Computed values

With r2SCAN+rVV10, we obtain for WCl₂F₂ in #71 a mass density of 5.46 g/cm³ and an atomisation energy per atom of 4.40 eV atom⁻¹.

With HSEsol, we obtain for Ag6Re2O8TeSe in P21 a net magnetization of 0.00 μB per atom.